| crystal | theory | remark | result | experiment |
|---|---|---|---|---|
| MgSe$_{2}$(110) with a TiSi(001) overlayer | r2SCAN+rVV10 with HSE06 band edges | this method failed a lab check: a barrier's change between two metals on one substrate | electron Schottky barrier 1.17 eV; hole Schottky barrier 1.50 eV | - |
| BaMg$_{2}$P$_{2}$(0001) with an Al(111) overlayer | r2SCAN+rVV10 with HSE06 band edges | this method failed a lab check: a barrier's change between two metals on one substrate | electron Schottky barrier 0.417 eV; hole Schottky barrier 1.34 eV | - |
| CsN$_{3}$(100) with an Al(110) overlayer | r2SCAN+rVV10 with HSE06 band edges | this method failed a lab check: a barrier's change between two metals on one substrate | electron Schottky barrier 1.35 eV; hole Schottky barrier 4.05 eV | - |
| P-6m2 MoP(10-10) on Pmn21 Cu2MgSiSe4(010) | r2SCAN+rVV10 with HSE06 band edges | this method failed a lab check: a barrier's change between two metals on one substrate | electron Schottky barrier 1.01 eV; hole Schottky barrier 1.11 eV | - |
| 1L ZrNCl on a Mg(0001) electrode | r2SCAN+rVV10 with HSE06 band edges | this method failed a lab check: a barrier's change between two contacts, against spectra | electron Schottky barrier 0.153 eV; hole Schottky barrier 2.73 eV | - |
| Zn(0001) on YAlO3(100) (orthorhombic perovskite structure) | r2SCAN+rVV10 with HSE06 band edges | - | electron Schottky barrier 3.11 eV | - |
| Ga$_{2}$Te$_{5}$(121) with a Mg(10$\bar{1}$0) overlayer, coincidence cell 3 | r2SCAN+rVV10 with HSE06 band edges | this method failed a lab check: a barrier's change between two metals on one substrate | electron Schottky barrier 0.552 eV; hole Schottky barrier 0.943 eV | - |
| Lu$_{2}$Si$_{2}$O$_{7}$(110) with a Mo(110) overlayer | r2SCAN+rVV10 with HSE06 band edges | this method failed a lab check: a barrier's change between two metals on one substrate | electron Schottky barrier 1.85 eV; hole Schottky barrier 4.87 eV | - |
| 1L ZrS$_{2}$ on a TiSe$_{2}$ electrode | r2SCAN+rVV10 with HSE06 band edges | this method failed a lab check: a barrier's change between two contacts, against spectra | electron Schottky barrier 0.465 eV; hole Schottky barrier 1.52 eV | - |
| P63/mmc C(0001) on P2/c ScTaO4(010) | r2SCAN+rVV10 with HSE06 band edges | this method failed a lab check: a barrier's change between two metals on one substrate | electron Schottky barrier 2.33 eV; hole Schottky barrier 3.46 eV | - |
| AlInAs$_{2}$(100) [zincblende (110)] with an AlB2-type YSi$_{2}$(10$\bar{1}$0) overlayer | r2SCAN+rVV10 with HSE06 band edges | this method failed a lab check: a barrier's change between two metals on one substrate | electron Schottky barrier 0.344 eV; hole Schottky barrier 1.05 eV | - |
| Ga$_{2}$AsP(100) [zincblende (110)] with a NbAs$_{2}$(001) overlayer | r2SCAN+rVV10 with HSE06 band edges | this method failed a lab check: a barrier's change between two metals on one substrate | electron Schottky barrier 1.31 eV; hole Schottky barrier 0.452 eV | - |
| BaMg$_{2}$P$_{2}$(0001) with a Pt$_{2}$Si(100) overlayer | r2SCAN+rVV10 with HSE06 band edges | this method failed a lab check: a barrier's change between two metals on one substrate | electron Schottky barrier 0.372 eV; hole Schottky barrier 1.38 eV | - |
| PtSi/SiGe(110) | r2SCAN with HSE06 band edges | - | electron Schottky barrier 0.813 eV; hole Schottky barrier 0.221 eV | - |
| MoO$_{3}$(100) with an YPd$_{3}$(110) overlayer | r2SCAN+rVV10 with HSE06 band edges | this method failed a lab check: a barrier's change between two metals on one substrate | electron Schottky barrier 0.213 eV; hole Schottky barrier 2.99 eV | - |
| hexagonal CdSe(10$\bar{1}$0) with a TiSb$_{2}$(101) overlayer | r2SCAN+rVV10 with HSE06 band edges | this method failed a lab check: a barrier's change between two metals on one substrate | electron Schottky barrier 0.0798 eV; hole Schottky barrier 1.38 eV | - |
| CuBSe$_{2}$(101) with a ZrGe(110) overlayer | r2SCAN+rVV10 with HSE06 band edges | this method failed a lab check: a barrier's change between two metals on one substrate | electron Schottky barrier 1.22 eV; hole Schottky barrier 1.13 eV | - |
| Si$_{2}$N$_{2}$O(110) with a Mo$_{2}$C(010) overlayer | r2SCAN+rVV10 with HSE06 band edges | this method failed a lab check: a barrier's change between two metals on one substrate | electron Schottky barrier 3.23 eV; hole Schottky barrier 3.43 eV | - |
| 1L PdSe$_{2}$ on a TiTe$_{2}$ electrode | r2SCAN+rVV10 with HSE06 band edges | this method failed a lab check: a barrier's change between two contacts, against spectra | electron Schottky barrier 1.27 eV; hole Schottky barrier 0.978 eV | - |
| Ba$_{2}$PbO$_{4}$(112) with a Mo$_{2}$C(101) overlayer | r2SCAN+rVV10 with HSE06 band edges | this method failed a lab check: a barrier's change between two metals on one substrate | electron Schottky barrier -0.304 eV; hole Schottky barrier 2.71 eV | - |
| Pnma Co2Si(001) on R-3m YOF(0001), fit 2 | r2SCAN+rVV10 with HSE06 band edges | this method failed a lab check: a barrier's change between two metals on one substrate | electron Schottky barrier 3.06 eV; hole Schottky barrier 3.60 eV | - |
| Si$_{3}$Ge(112) [diamond structure (110)] with a Pb(100) overlayer, coincidence cell 2 | r2SCAN+rVV10 with HSE06 band edges | this method failed a lab check: a barrier's change between two metals on one substrate | electron Schottky barrier 0.618 eV; hole Schottky barrier 0.207 eV | - |
| AlGaN$_{2}$(010) [wurtzite (10-10)] with a NiB(111) overlayer | r2SCAN+rVV10 with HSE06 band edges | this method failed a lab check: a barrier's change between two metals on one substrate | electron Schottky barrier 2.17 eV; hole Schottky barrier 2.22 eV | - |
| cubic CdSe(110) with a NbP(101) overlayer | r2SCAN+rVV10 with HSE06 band edges | this method failed a lab check: a barrier's change between two metals on one substrate | electron Schottky barrier -0.317 eV; hole Schottky barrier 1.71 eV | - |
| CuAlSe$_{2}$(101) with an AcH$_{2}$(110) overlayer | r2SCAN+rVV10 with HSE06 band edges | this method failed a lab check: a barrier's change between two metals on one substrate | electron Schottky barrier 0.599 eV; hole Schottky barrier 1.71 eV | - |
| 1L MoSe$_{2}$ on a Bi(0001) electrode | r2SCAN+rVV10 with HSE06 band edges | this method failed a lab check: a barrier's change between two contacts, against spectra | electron Schottky barrier 0.272 eV; hole Schottky barrier 1.53 eV | - |
| GaF$_{3}$(10$\bar{1}$4) with a Nb(110) overlayer | r2SCAN+rVV10 with HSE06 band edges | this method failed a lab check: a barrier's change between two metals on one substrate | electron Schottky barrier 1.76 eV; hole Schottky barrier 6.01 eV | - |
| AlN(11$\bar{2}$0) with a TaO$_{2}$(110) overlayer | r2SCAN+rVV10 with HSE06 band edges | this method failed a lab check: a barrier's change between two metals on one substrate | electron Schottky barrier 2.25 eV; hole Schottky barrier 3.40 eV | - |
| Cu(111) bonded to baddeleyite-structured ZrO$_{2}$(111) | r2SCAN+rVV10 with HSE06 band edges | - | electron Schottky barrier 1.35 eV | Cu on ZrO2: Schottky barrier for electrons = 3.25 eV (ALD film on (100) Si, internal photoemission) |
| B(01$\bar{1}$2) with an Ag(111) overlayer, coincidence cell 4 | r2SCAN+rVV10 with HSE06 band edges | this method failed a lab check: a barrier's change between two metals on one substrate | electron Schottky barrier 1.51 eV; hole Schottky barrier 0.545 eV | - |
| CaIn$_{2}$P$_{2}$(0001) with an AuSn(10$\bar{1}$0) overlayer | r2SCAN+rVV10 with HSE06 band edges | this method failed a lab check: a barrier's change between two metals on one substrate | electron Schottky barrier 1.14 eV; hole Schottky barrier 0.00332 eV | - |
| monolayer WSSe (S side down) on Ni(100) | r2SCAN+rVV10 with HSE06 band edges | this method failed a lab check: a barrier's change between two contacts, against spectra | electron Schottky barrier 0.701 eV; hole Schottky barrier 1.23 eV | - |